First-principles data

## Fe2PtAu (#47)
DFT (r2SCAN) results
relative change in magnetic moment per unit volumetric strain, (dM/M)/(dV/V): 0.32
B: 177 GPa

## MgCo2Sn2 (#59)
DFT (r2SCAN) results
relative change in magnetic moment per unit volumetric strain, (dM/M)/(dV/V): 3.47
B: 83.0 GPa

## Ba2InRhO6 (Fm-3m)
DFT (r2SCAN) results
relative change in magnetic moment per unit volumetric strain, (dM/M)/(dV/V): 0.07
B: 152 GPa

## Ti5Ge (Cmmm)
DFT (r2SCAN) results
relative change in magnetic moment per unit volumetric strain, (dM/M)/(dV/V): 5.01
B: 114 GPa

## Hf4TiRh3 (#47)
DFT (r2SCAN) results
relative change in magnetic moment per unit volumetric strain, (dM/M)/(dV/V): 1.20
B: 162 GPa

## Li2Ni3(P2O7)2 (P21/c)
r2SCAN+U results
relative change in magnetic moment per unit volumetric strain, (dM/M)/(dV/V): -0.01
B: 90.8 GPa

## Fe12NiGe3 (#221)
DFT (r2SCAN) results
relative change in magnetic moment per unit volumetric strain, (dM/M)/(dV/V): 0.69
B: 160 GPa

## HfFeIr4Zn2 (#123)
DFT (r2SCAN) results
relative change in magnetic moment per unit volumetric strain, (dM/M)/(dV/V): 0.39
B: 238 GPa

## Ni6Pt5Ga (#71)
DFT (r2SCAN) results
relative change in magnetic moment per unit volumetric strain, (dM/M)/(dV/V): 1.36
B: 221 GPa

## Zr5FeSb3 (P63/mcm)
DFT (r2SCAN) results
relative change in magnetic moment per unit volumetric strain, (dM/M)/(dV/V): 1.02
B: 119 GPa

## CrRh2Zn (#225)
DFT (r2SCAN) results
relative change in magnetic moment per unit volumetric strain, (dM/M)/(dV/V): 1.34
B: 198 GPa

## tetragonal Sr8Fe8O23
r2SCAN+U results
relative change in magnetic moment per unit volumetric strain, (dM/M)/(dV/V): 0.21
B: 156 GPa

## KEuCu2Te4 (#99)
r2SCAN+rVV10 results
relative change in magnetic moment per unit volumetric strain, (dM/M)/(dV/V): 0.03
B: 34.9 GPa

## Y3Al3Si (Imm2)
DFT (r2SCAN) results
relative change in magnetic moment per unit volumetric strain, (dM/M)/(dV/V): -0.74
B: 70.5 GPa

## Mn2TiSe4 (#8)
DFT (r2SCAN) results
relative change in magnetic moment per unit volumetric strain, (dM/M)/(dV/V): 0.29
B: 51.7 GPa

## LaMn4Al8 (I4/mmm)
DFT (r2SCAN) results
relative change in magnetic moment per unit volumetric strain, (dM/M)/(dV/V): 1.25
B: 87.5 GPa

## LaRuPF (#129)
DFT (r2SCAN) results
relative change in magnetic moment per unit volumetric strain, (dM/M)/(dV/V): 2.04
B: 128 GPa

## Mg3MnCo2 (Fd-3m)
DFT (r2SCAN) results
relative change in magnetic moment per unit volumetric strain, (dM/M)/(dV/V): 1.33
B: 57.8 GPa

## Y3Ga3Ge (#44)
DFT (r2SCAN) results
relative change in magnetic moment per unit volumetric strain, (dM/M)/(dV/V): -1.55
B: 76.5 GPa

## Sc2MnCo5B2 (#127)
DFT (r2SCAN) results
relative change in magnetic moment per unit volumetric strain, (dM/M)/(dV/V): 1.56
B: 172 GPa

## Fe2NiPt (#139)
DFT (r2SCAN) results
relative change in magnetic moment per unit volumetric strain, (dM/M)/(dV/V): 0.60
B: 195 GPa

## NiIr2F9 (P321)
r2SCAN+U results
relative change in magnetic moment per unit volumetric strain, (dM/M)/(dV/V): 0.01
B: 34.0 GPa

## PrCo4B (#191)
DFT (r2SCAN) results
remark: 4f moments left out
relative change in magnetic moment per unit volumetric strain, (dM/M)/(dV/V): 1.46
B: 149 GPa

## Sr2RhTiO6 (#225)
DFT (r2SCAN) results
relative change in magnetic moment per unit volumetric strain, (dM/M)/(dV/V): 0.18
B: 188 GPa